First-principles data

| compound | case | method | remark | result |
|---|---|---|---|---|
| Ru growth on Ru(0001) by thermal ALD with an EBBDRu/O<sub>2</sub>/CH<sub>3</sub>OH pulse sequence | doses: 10 Pa for 2 s then 100 Pa for 10 s then 100 Pa for 10 s, with 5 s purges, PhEt: ethylbenzene | a mean-field microkinetic model on RPBE//rev-vdW-DF2 (worse than guessing on published processes) | this model missed its lab check; the precursor already loosens a ligand as it lands; the model has no sink for the precursor's carbon, so any that stays limits growth | bottom of the ALD process temperature window, scan of 50–400 °C 200 °C |
| thermal ALD of Rh on Rh(111) from [RhCl(PF3)2]2, then CH3CH2I, then H2 | doses: 10 Pa for 2 s then 100 Pa for 10 s then 100 Pa for 10 s, with 5 s purges | a mean-field microkinetic model on r2SCAN+rVV10//rev-vdW-DF2 (worse than guessing on published processes) | this model missed its lab check; the slab's lower magnetic state isn't used | bottom of the ALD process temperature window, scan of 50–400 °C 150 °C; maximum ALD window temperature in a 50–400 °C scan 400 °C |